crystal & symmetry & case & functional & remark & calculated lowest direct bandgap [eV] & experiment \\
\hline
CsGaF4 & I-4m2 & - & r2SCAN & - & 6.654 & - \\
LaGaSc2O6 & R3 & - & r2SCAN+rVV10 & - & 4.926 & - \\
Na2SeO4 & Fddd & - & HSE06 & - & 5.322 & - \\
In3GaTe2Se2 & Cm & -0.5% uniaxial strain along [100] & PBE+D3(BJ) & - & 0.198 & - \\
ScInO3 & R3c & - & PBE0 & - & 4.918 & - \\
PbO & - & sheet & r2SCAN & - & 3.113 & - \\
Al3PAs2 & I-4m2 & - & r2SCAN0 & - & 3.445 & - \\
InP3O9 & Cc & +1.6% biaxial strain in the (001) plane & r2SCAN & - & 4.943 & - \\
Pb2ZrHfO6 & I4mm & - & PBEsol+U & - & 2.591 & - \\
Pb3Sn2S2Se3 & R3m & - & PBE0 & doubtful: the step to a band edge, which was taken from another method's bands, may not hold here & 0.585 & - \\
tetragonal hafnium oxide & - & +2% uniaxial strain along [001] & HSE06@PBE & - & 6.531 & unstrained HfO2 (phase not stated): smallest direct gap 5.9 eV \\
K4NaCl5 & I4/mmm & at 4 GPa & PBE0 & - & 7.496 & - \\
Mg2CdZnO4 & P3m1 & - & RPBE & - & 1.117 & - \\
Sr2ScTaO6 & Amm2 & +5.4% shear strain between [001] and [100] & PBE & doubtful: the cell may not be fully relaxed & 1.516 & - \\
Ge3Si11 & Imm2 & +3% uniaxial strain along [100], other dimensions held & PBEsol & - & 0.162 & - \\
γ-lithium aluminate & - & +1.6% biaxial strain in the (001) plane, other dimensions held & r2SCAN & - & 5.279 & - \\
Cd2GeZnO4 & Amm2 & at 6 GPa & LDA & - & 2.566 & - \\
KAg2Cl3 & Immm & - & LDA & - & 1.690 & - \\
KNbO3 & Pm-3m & - & GW (G₀W₀@PBE) & - & 3.088 & - \\
Ba3S2Se & P-6m2 & - & LDA & - & 2.050 & - \\
Cs2Sr2Cl3Br3 & P-4m2 & - & PBE+D3 & - & 4.691 & - \\
BC2P & P2221 & -3.6% uniaxial strain along [100] & PBE0@PBE & - & 2.250 & - \\
barium gallate & Cc & on the lattice of PbGa2O4 & PBE0@PBE & - & 5.497 & - \\
InGa3Al2N6 & P3m1 & +2.4% biaxial strain in the (0001) plane, other dimensions held & HSE06@PBE & - & 1.906 & - \\
Li2SrSnS4 & I-42m & +1.2% uniaxial strain along [100] & HSE06@PBE & - & 3.566 & unstrained Li2SrSnS4 (tetragonal, I-42m): band gap 3.1 eV \\
HZO & Pmmn & - & PBEsol & - & 4.171 & - \\
Pb2HfTiO6 & Fm-3m & +2.4% uniaxial strain along [110] & HSE03 & - & 3.233 & - \\
La2PbSnO6 & R-3 & - & PBEsol & - & 2.859 & - \\
LaAlO3 & Imma & - & r2SCAN & - & 4.402 & LaAlO3 (perovskite, R-3c): band gap 5.6 eV \\
TaVO5 & I4mm & - & PBEsol+U & - & 0.197 & - \\
tetragonal lead titanate & - & +3% biaxial strain in the (001) plane & GW (G₀W₀@PBE) & - & 3.187 & - \\
In2GeSiO7 & Cm & -2% uniaxial strain along [100] & HSE06@PBE & - & 4.365 & - \\